When the aqueous cleavage of the Si-N bond of SiF3-N(SiH3)2 (a cluster model of silicon nitride) by H2O2 (keeping its O-O bond) (3 further explicit waters, etchant at 1 mol/L, associative path) is calculated with PBE0-D3(BJ)/SMD//B3LYP-D4 (remark: this method missed its lab check; the change with temperature is unreliable; ωB97M-V's Si-N barriers are far below those from measured etch rates), the log10 of the Eyring rate per bond in s⁻¹ (80 °C, 1 mol/L of etchant) is 3.2.
We ran DLPNO-CCSD(T)/CBS//B3LYP-D4 plus ωB97M-V/SMD solvation on Si–Si bond oxidation by H2O2 in the presence of HCl in water (SiH(SiH3)F-SiH3 cluster model of Si) (3 additional explicit water molecules, 1 M preassociated etchant, stepwise oxidation) (remark: this method missed its lab check; the change with temperature is unreliable) and found that its log10 of the Eyring rate per bond in s⁻¹ (80 °C, 1 mol/L of preassociated etchant) is -3.4.
When Si–H bond cleavage in the silicon cluster model SiH(SiH3)F-H by HF2⁻ in aqueous solution (3 additional explicit water molecules, 1 M etchant, associative mechanism) is calculated with PBE0-D3(BJ)/SMD//B3LYP-D4 (remark: this method missed its lab check; the change with temperature is unreliable), the log10 of the Eyring rate per bond in s⁻¹ (80 °C, 1 mol/L of etchant) is 4.0.
When Sn-O bond breaking by HF2⁻(aq) in SnO modeled as a Sn(OH)-OSnOH cluster (extra explicit waters: 3, etchant: 1 M, path: new group binds to the metal first) is calculated with LC-ωPBE-D3(BJ)/SMD//B3LYP-D4 (remark: this method missed its lab check; the change with temperature is unreliable; rough, as its top isn't a saddle; the metal has fewer neighbors than in many solids, so may react far more easily than its film; the metal may hold too few waters; ωB97M-V's barriers on metals are below measured ones; forms with a further bridge, which can be much lower, were left out), the log10 of the Eyring rate per bond in s⁻¹ (80 °C, 1 mol/L of etchant) is 9.7.
When the oxidative attack of H2O2 on the Ga–P bond of the Ga(OH)2(H2O)–PH2 cluster model of GaP in water (1 extra explicit H2O, 1 M etchant, multistep oxidation) is calculated with ωB97M-V/C-PCM//B3LYP-D4 (remark: this method missed its lab check; the change with temperature is unreliable; B3LYP-D4 and ωB97M-V disagree, so the saddle may be misplaced; probably too high, as this functional overestimates saddles with a long O-O bond; the metal has fewer neighbors than in many solids, so may react far more easily than its film; the metal may hold too few waters; ωB97M-V's barriers on metals are below measured ones), the log10 of the Eyring rate per bond in s⁻¹ (80 °C, 1 mol/L of etchant) is -1.7.
We ran ωB97M-V/C-PCM//B3LYP-D4 on the aqueous-phase reaction of OH⁻ with SiH(SiH3)F-SiH3 (Si cluster model) that breaks the Si-Si bond (3 additional explicit water molecules, 1 M etchant, associative mechanism) (remark: this method missed its lab check; the change with temperature is unreliable) and found that its log10 of the Eyring rate per bond in s⁻¹ (80 °C, 1 mol/L of etchant) is 6.9.
We ran r2SCAN-D4/SMD//B3LYP-D4 on cleavage of the B–N bond between B(NH2)(OH) and NHB(NH2)2 by HF (aq), cluster model of BN (3 additional explicit water molecules, 1 M etchant, associative mechanism) (remark: this method missed its lab check; the change with temperature is unreliable; probably overstates the barrier, as another protonated group would leave first) and found that its log10 of the Eyring rate per bond in s⁻¹ (80 °C, 1 mol/L of etchant) is 7.1.
When the aqueous cleavage of the Si-N bond of SiH3-NHSiH3 (a cluster model of hydrogen-rich nitride or polysilazane) by F⁻ (3 additional explicit water molecules, 1 M etchant, associative mechanism) is calculated with LC-ωPBE-D3(BJ)/SMD//B3LYP-D4 (remark: this method missed its lab check; rough, as its top isn't a saddle; ωB97M-V's Si-N barriers are far below those from measured etch rates), the log10 of the Eyring rate per bond in s⁻¹ (25 °C, 1 mol/L of etchant) is -2.2.
We ran DLPNO-CCSD(T)/CBS//B3LYP-D4 plus ωB97M-V/SMD solvation on the Si–Si cleavage step in silicon wet etching by aqueous HF with H3O⁺ (cluster model SiH2F-SiH3) (extra explicit H2O: 3, etchant: 1 mol/L, preassociated, mechanism: associative) (remark: this method missed its lab check; the change with temperature is unreliable) and found that its log10 of the Eyring rate per bond in s⁻¹ (80 °C, 1 mol/L of preassociated etchant) is -7.1.
We ran r2SCAN-D4/SMD//B3LYP-D4 on the aqueous cleavage of the Ge-O bond of GeH2(GeH3)-OH (a cluster model of germanium) by acid hydrolysis with H3O⁺ (3 additional explicit water molecules, 1 M etchant, associative mechanism) (remark: this method missed its lab check; the change with temperature is unreliable; rough, as its top isn't a saddle) and found that its log10 of the Eyring rate per bond in s⁻¹ (80 °C, 1 mol/L of etchant) is 6.9 and its log10 of the Eyring rate per bond in s⁻¹ (160 °C, 1 mol/L of etchant) is 6.5.
When the aqueous cleavage of the Si-Si bond of SiH(NH2)2-SiH3 (a cluster model of silicon-rich nitride) by F⁻ (3 additional explicit water molecules, 1 M etchant, associative mechanism) is calculated with DLPNO-CCSD(T)/CBS//B3LYP-D4 plus ωB97M-V/SMD solvation (remark: this method missed its lab check; the change with temperature is unreliable), the log10 of the Eyring rate per bond in s⁻¹ (80 °C, 1 mol/L of etchant) is 1.5.
We ran ωB97M-V/C-PCM//B3LYP-D4 on the Si-O bond-breaking reaction between the SiON model cluster Si(OH)3-OSi(NH2)3 and water in aqueous solution (3 additional explicit water molecules, pure water, associative mechanism) (remark: this method missed its lab check; the change with temperature is unreliable) and found that its log10 of the Eyring rate per bond in s⁻¹ (80 °C, in pure water) is -1.2 and its log10 of the Eyring rate per bond in s⁻¹ (160 °C, in pure water) is -0.5.